Simulation summary

Formula  Symmetry  System  Theory  Remark  Result
non-crystalline In–Ga–Zn oxide with [In]:[Ga]:[Zn] = 1:4:1  -  O atom (bonded to 2 In and 1 Zn at 1.97 to 2.15 Å), defect-free, melt-quenched sample 1  HSE06 on r2SCAN geometries  such values missed their lab check; a learned potential made the glass; the sign means little, as η is near 1  C_Q (e²qQ/h) of ¹⁷O -4.16 MHz
cyclo[CH(O)CHCHCHCHCH]* on Mo(111)  -  -  optB88-vdW//rev-vdW-DF2  the same calculation in rev-vdW-DF2 missed its lab check  E_f [H2O(g)/CH4(g)/H2(g) reference] 4.26 eV
a parallel bilayer of GaS in AbbA BccB stacking  -  sites lettered from the bottom, anions in capitals, doped by two symmetric gates, carriers at 300 K, atoms held fixed, steps are vacuum above minus below, each extrapolated to the plane midway between the outermost atoms  DFT (LDA)  the same calculation in r2SCAN+rVV10 missed its lab check  electrostatic potential step Δφ at a 2D hole density of 3×10¹³ cm⁻² -16.0 mV; electrostatic potential step Δφ at a 2D hole density of 1×10¹³ cm⁻² -20.4 mV; electrostatic potential step Δφ at a 2D hole density of 0.3×10¹³ cm⁻² -22.5 mV; ΔV (undoped) -23.5 mV; potential step at an electron density of 0.3×10¹³ cm⁻² -20.1 mV; potential step at an electron density of 1×10¹³ cm⁻² -14.5 mV
Ti-doped tetragonal HfO2 (P42/nmc) with 6.25% of the cation sites substituted  -  in-plane cell vectors of the polar phase's (001) plane scaled by -2% biaxial strain, own orientation of lowest energy, one special quasi-random Hf30Ti2O64 cell  DFT-PBEsol  the same calculation in r2SCAN+rVV10 missed its lab check; the tetragonal cell is distorted, and is tetragonal only on average  energy relative to the polar orthorhombic Pca2_1 film 38.9 meV per formula unit
a-SiO2 with a surface OH coverage of 4.1 per nm²  -  reaction O-[C3H9Si]* + MoO2Cl2 → O-MoO2Cl* + [C3H9Si]Cl at a full inhibitor layer of hexamethyldisilazane (bound by SiMe3(NHSiMe3) + H* → SiC3H9* + SiC3H11N; 2.8 per nm²), less one molecule per cell,, cell footprint 1.45 nm², gas pressure set to 10 Pa  transition-state theory on rev-vdW-DF2//r2SCAN+rVV10  not checked against measurements; one patch of a glass that a learned potential made; the slab has a lower form; with estimated vibrations  lg(k/s⁻¹) for the reaction starting from the adsorbed state, 400 °C 1.1
gas-phase dissociative ionization e⁻ + InMe2(SiH3) → InMe2⁺ + SiH3 + 2 e⁻  -  -  PBE0-D3(BJ)//ωB97X-D3(BJ)  not checked against measurements  0 K thermochemical limit for the reaction 8.41 eV
gas-phase dissociation Mo(NtBu)F → MoF + NtBu  -  -  ωB97M-V//ωB97X-D3(BJ)  not checked against measurements  ΔE_diss(0 K) 4.67 eV
amorphous Ga-Zn-O (Ga:Zn = 5:1) containing one interstitial N2 molecule  -  EF = E_CBM, with respect to N2(g), site bordering a void, geometry at charge 0: N2 molecule, both N atoms without metal bonds  HISS  a learned potential made the glass; not checked against measurements; without dispersion; one site in one model  formation energy of the defect in the 0 charge state 0.95 eV
α-Al2O3  R-3c, #167  nitrogen–carbon defect pair (N_O–C_O), charge -1, C1 symmetry, atom: the defect's C, with 1 N and 4 Al as neighbours  DFT (r2SCAN)  -  ωE (stiffest axis, all other atoms clamped) 913 cm⁻¹; middle principal Einstein frequency of the atom with the rest of the lattice held fixed 761 cm⁻¹; single-atom vibrational frequency in the softest direction with all other atoms frozen 482 cm⁻¹
a-TiO2  -  one H2 molecule, at the migration bottleneck of one glass model, inside a ring with 5 Ti and 5 O members, centred 1.64 Å from the nearest atom before gas insertion, tightest contact 1.85 Å from guest H to host O  rev-vdW-DF2 on r2SCAN+rVV10 geometries  not checked against measurements; a learned potential made the glass; for the intact gas, which may also react with the glass; a lower path may be missing  permeation energy barrier ΔE_perm (top of the easiest pathway through the glass, with the free gas as zero) 1.78 eV; diffusion barrier (highest point on the lowest-barrier path through the glass, relative to the lowest-energy site) 1.69 eV
an isolated pair of neutral Be and Zn atoms  -  lowest electronic state found, relative to the separate atoms  scalar-relativistic CCSD(T)  not checked against measurements  potential energy of interaction with the atoms 0.35 Å apart 682.0 eV; potential energy of interaction with the atoms 0.4 Å apart 492.6 eV; potential energy of interaction with the atoms 0.45 Å apart 365.6 eV; potential energy of interaction with the atoms 0.5 Å apart 274.6 eV; potential energy of interaction with the atoms 0.6 Å apart 156.3 eV; potential energy of interaction with the atoms 0.7 Å apart 91.35 eV
single gas-phase pair of neutral B and La atoms  -  lowest-energy spin-unrestricted solution found  scalar-relativistic CCSD(T)  unlike r2SCAN's  number of unpaired electrons (nα − nβ) at r = 0.15 Å 0.00; number of unpaired electrons (nα − nβ) at r = 2 Å 0.00
RhAl  Pm-3m  Cu on Al's site at the antiphase boundary on (110), with a shift of 1/2[1-11], after sliding sideways from the ideal structure  DFT (r2SCAN)  -  copper Bader net charge at the nearest site to the fault plane 0.05 e; nearest-neighbour distance of Cu at the site closest to the fault plane 2.58 angstrom; net atomic charge of Cu from Bader analysis, far from the fault 0.14 e; shortest interatomic distance to Cu at a site far from the fault 2.607 angstrom; defect relaxation volume away from the fault, in the bulk-like region -1.7 Å³
the Σ11 (332)[1-10] symmetric tilt grain boundary in fcc Rh  -  -  LAK + Landauer transport  the same calculation in r2SCAN missed its lab check  ASR (area-specific resistance) 0.312 fΩ m²; mean electron reflection probability 41.3 %; areal Landauer conductance 1.322 ×10¹⁵ S/m²
the gas-phase ion-pair formation e⁻ + InOF → InO⁺ (as loosely held pieces) + F⁻ + e⁻  -  -  r2SCAN-D4//ωB97X-D3(BJ)  not checked against measurements  0 K thermochemical limit for the reaction 9.95 eV
bare CoSi2(111), ending in a Si-Co-Si trilayer  -  surface Co atom (bonded to 7 Si, and to N of the adsorbate; 0.6 Å below the adsorbate-free surface's top heavy atom) beside intact adsorbed N2O, coverage 0.91 per nm²  r2SCAN+rVV10  at best metastable, as a reacted form is lower  length of the shortest cobalt–silicon bond 2.28 angstrom; d_max(Co–Si) 2.38 angstrom; distance from surface Co to the bonded N atom of the adsorbate 1.88 angstrom
BaPbZn  P63/mmc, #194  relaxed using the r2SCAN functional  DFT-PBEsol  -  (ρ₀λ)_a, constant mean free path 68.8 ×10⁻¹⁶ Ω m²; ρ₀λ product along c (constant mean free path approximation) 175 ×10⁻¹⁶ Ω m²; resistivity-mean free path product ρλ in the constant-λ approximation (from the orientationally averaged conductivity) 86.2 ×10⁻¹⁶ Ω m²
melt-quenched amorphous InGaZnO4 (quench rate 3 K/ps)  -  O atom (bonded to 3 In and 1 Zn; 3.68 Å from the defect) at interstitial H (charge +1; as a hydroxyl; nearest metals In at 2.5 Å, In at 2.7 Å, In at 2.7 Å, Zn at 2.7 Å and Ga at 2.7 Å)  DFT (r2SCAN)  not checked against measurements; a learned potential made the glass; without the cell's charged background, about 0.2 eV higher per unit of positive charge; with the core hole its sign may differ  O 1s binding energy shift in the initial-state approximation, relative to the O mean in the pristine film -0.10 eV; O 1s binding energy shift in the initial-state approximation, relative to the same atom without the defect 0.23 eV
freestanding (-111)-oriented monoclinic ZrO2 (P21/c) thin film with a thickness of 3 cation layers  -  uncapped, lattice free to relax in plane, pre-relaxation areas  HSE06 on r2SCAN+rVV10 geometries  this method missed its lab check; the k-mesh can miss a band edge  IP (bulk VBM, average of both sides) 7.85 eV
near-interfacial interstitial H in a stack of nitrided SiO2 on the polar faces of 4H-SiC  -  1.0 Å into the amorphous SiO2 from interface 2, the C face, (000-1), of 4H-SiC against nitrided SiO2, bonded to 1 O at charge +1, bonded to 1 O at charge -1  HISS  one site in one model; the H stays a proton, with its electrons on the stack's own atoms; the same calculation in HSE06 missed its lab check  effective electron correlation energy, U_eff, of the defect in charge state 0 1.07 eV
Si(111) with one F on each top Si atom  -  etch step (*Si)3SiF + CF3(g) → (*Si)2SiF(CF3) + *Si• (CF3• breaking the Si-Si back bond), A = 1.15 nm² per surface cell  HSE06-D3(BJ)//r2SCAN+rVV10 with a ωB97M-V cluster correction  not checked against measurements  adsorption energy before reaction (negative if bound) -0.12 eV
aqueous cleavage of the Sn-O bond of Sn(OH)3-OIn(OH)2(H2O) (a cluster model of an oxide of In, Ga, Zn or Sn, such as IGZO or ITO) by H3PO4  -  3 additional explicit H₂O, etchant at 1 mol L⁻¹, path starting with binding of the new group at the metal center  ωB97M-V/SMD//B3LYP-D4  this method missed its lab check; includes the metal's uptake of water; the metal may hold too few waters; forms with a further bridge, which can be much lower, were left out  ΔGPC relative to isolated reactants (T = 25 °C) -92.0 kJ/mol
bare Ru(0001)  -  reaction HfI4 → HfI4* (between the inhibitors) at a full inhibitor layer of ethanol (bound by EtOH → C2H5O* + ½ H2; 5.7 per nm²), less one molecule per cell,, 1.57 nm² cell  rev-vdW-DF2//r2SCAN+rVV10  not checked against measurements; the inhibitors move aside, over an unknown barrier; the top may be a constrained point on the way into the layer  apparent barrier (transition state vs. separated reactants) -0.39 eV
an O vacancy holding two H in amorphous In2O3  -  -  hybrid DFT (HSE06)  a learned potential made the glass; not checked against measurements  reaction energy per H for filling the vacancy with H from H2(g), standard deviation over sites (q = 0 empty, q = 0 filled, EF at CBM) 0.18 eV; reaction energy per H for filling the vacancy with H from H2(g), standard deviation over sites (q = +2 empty, q = 0 filled, EF at CBM) 0.24 eV
hydroxylated monoclinic HfO2 (-111) facet with 2.3 terminal OH and 2.3 μ-OH groups per nm²  -  surface Hf atom (bonded to 6 O, and to C of the adsorbate; 1.9 Å below the adsorbate-free surface's top heavy atom) beside intact adsorbed CO, areal coverage of 0.76 per square nanometer  HSE06 ΔSCF on r2SCAN+rVV10 geometries  its lab check passed, but had no case like this; its calibration, in a metal, may not carry over; less sure for a transition metal in a compound  hafnium 4f7/2 ionisation energy referred to the adsorbate-free surface's vacuum level after calibration against a single measured line 21.16 eV
acac(ads) + N2H4(ads) → Hacac(ads) + NH2NH(ads) on Ir(111)  -  Hacac: acetylacetone (enol), acac: acetylacetonate  rev-vdW-DF2  not checked against measurements  reaction energy for separately adsorbed reactants and products -0.22 eV
HF2⁻-mediated Ge–Si bond scission in the SiGe model cluster GeH(SiH3)2-SiH3 in water  -  microsolvated by 3 additional H2O, c(etchant) = 1 mol/L, direct path without an adduct  LC-ωPBE-D3(BJ)/SMD//B3LYP-D4  this method missed its lab check; ωB97M-V's barriers for Ge and SiGe are far above those from measured etch rates  Gibbs free energy of activation ΔG‡ at 25 °C for the greatest climb from the reactants or any previously reached minimum 183.0 kJ/mol; decadic logarithm of the Eyring–Polanyi rate per bond in s⁻¹ at 25 °C with etchant at 1 mol dm⁻³ -19.3
gaseous WF5(NEt2)  -  name: (diethylamido)pentafluorotungsten  binary-encounter-Bethe (BEB) theory on Hartree-Fock orbitals with an ωB97M-V threshold  not checked against measurements; Hartree-Fock's electronic state may differ from DFT's  peak electron-impact total ionization cross section (TICS) 18.9 Å²; peak position of the electron-impact ionization cross section 100 eV
Al(CH3)2I(ads) → Al(CH3)I(ads) + CH3(ads) on Cu(111)  -  -  harmonic transition-state theory on optB88-vdW//rev-vdW-DF2  the same calculation in rev-vdW-DF2 missed its lab check on barriers  decadic logarithm of the forward rate coefficient in s⁻¹ at 200 °C 4.5; decadic logarithm of the forward rate coefficient in s⁻¹ at 300 °C 5.8; decadic logarithm of the forward rate coefficient in s⁻¹ at 400 °C 6.7; reactive sticking coefficient at 300 °C (log10) 0.0
Σ13 (510)[001] symmetric tilt grain boundary in rock-salt TiN  -  -  DFT-PBEsol  not checked against measurements  grain boundary energy 2.249 J/m^2
interstitial H in amorphous In-Ga-Zn oxide (In:Ga:Zn = 10:1:1)  -  mean over sites  DFT (r2SCAN)  a learned potential made the glass; not checked against measurements; some of its traps are shallow in r2SCAN, and may ionise in a larger cell  E_rel of OH next to two trapped electrons (charge -1, hydride taken as zero) -0.35 eV
adlayer of Cp on Si/Ti-terminated C54-TiSi2(131) (axes a < b < c)  -  lateral cell area: 1.11 nm²  r2SCAN+rVV10//rev-vdW-DF2  not checked against measurements  mean reaction energy per adsorbate for forming the adlayer from CH4(g) and H2(g), at 0.9 nm⁻² 4.55 eV; mean reaction energy per adsorbate for forming the adlayer from CH4(g) and H2(g), at 1.8 nm⁻² 4.63 eV; mean reaction energy per adsorbate for forming the adlayer from CH4(g) and H2(g), at 2.7 nm⁻² 5.11 eV; mean reaction energy per adsorbate for forming the adlayer from CH4(g) and H2(g), at 3.6 nm⁻² 5.44 eV